Simulation summary

Within r2SCAN+rVV10, VO3 (space group C2/m) is found to have a largest on-site spin moment (sphere-integrated) of 0.57 Bohr magnetons.

Within r2SCAN+rVV10, La4SnAs2S (space group P2/m) is found to have a Bader volume averaged over La sites of 23.6 Å^3, a Bader volume averaged over Sn sites of 41.4 Å^3, a Bader volume averaged over As sites of 35.6 Å^3 and a Bader volume averaged over S sites of 32.1 Å^3.

K2Nd2IrO7 (space group R-3c, rhombohedral) was studied in r2SCAN shifted to the HSE06 gap (remark: 4f levels left out), where its calculated absorption onset relative to the band gap equals 0.10 eV, its direct absorption edge (α = 10 μm⁻¹) equals 2.26 eV, its absorption coefficient at 589 nm from direct transitions equals 0.31 per μm and its theoretical maximum power conversion efficiency of a 0.5 μm thick solar cell from direct absorption equals 19.1 %.

CaScRuO6 (space group P-31c, trigonal) was studied in r²SCAN, where its calculated VBM-to-CBM gap of the insulating spin channel equals 1.16 eV.

Within r2SCAN+rVV10, NbVSe5 (space group P21/m, monoclinic) is found to have a Bader volume averaged over Nb sites of 12.9 Å^3, a Bader volume averaged over V sites of 10.2 Å^3 and a Bader volume averaged over Se sites of 25.8 Å^3.

Within r²SCAN, Sr3Ag4Zn4 (space group Immm) is found to have a formation energy of -0.2 eV atom⁻¹.

Within r2SCAN+U, Fr2NiF5 (space group P4/mmm, tetragonal) is found to have a mean-field critical temperature of 239 K, a Curie-Weiss temperature θCW of -246 K, a spin wave (SW) bandwidth WSW of 122 meV and a maximum spin wave speed c_max of 77 km s⁻¹.

Na3LiBi2O6 (space group C2/m) was studied in HSE, where its calculated band gap equals 0.9 eV.

Zr2Sb (space group I4/mmm, tetragonal) was studied in r²SCAN, where its imaginary part of the interband dielectric function at 0.5 eV equals 45, its imaginary part of the interband dielectric function at 0.75 eV equals 36, its imaginary part of the interband dielectric function at 1 eV equals 32, its imaginary part of the interband dielectric function at 1.25 eV equals 27, its imaginary part of the interband dielectric function at 1.5 eV equals 28 and its imaginary part of the interband dielectric function at 2 eV equals 15.

Within r²SCAN, Ti3S4 (space group C2/m, monoclinic) is found to have a Ti 3d partial density of states at the Fermi level per eV per Ti atom of 1.11 and a S 3p partial density of states at the Fermi level per eV per S atom of 0.072.

Within r²SCAN, Gd2HfO5 (space group Pnma, orthorhombic) is found to have an electron occupation of the 5d subshell per gadolinium atom of 1.2, a Gd 5d-band center vs. VBM (occupied states) of -2.23 eV, an electron occupation of the 4f subshell per gadolinium atom of 7.1, a Gd 4f-band center vs. VBM (occupied states) of -2.07 eV, an electron occupation of the 5d subshell per hafnium atom of 1.8 and a Hf 5d-band center vs. VBM (occupied states) of -2.97 eV.

Sc2NiCuGa4 (space group Amm2, orthorhombic) was studied in r²SCAN, where its modulus of rigidity equals 72.5 GPa, its elastic modulus equals 180 GPa, its transverse contraction ratio equals 0.24, its theoretical density equals 6.57 g/cc, its bulk modulus B equals 114 GPa and its universal anisotropy equals 0.48.